Computed values

Task: estimate the r²SCAN result for tetragonal BeSiS3 (P-42m).
Answer: ρ 2.33 g/cc, energy relative to competing phases 36 meV/atom and atomisation energy per atom 4.38 eV per atom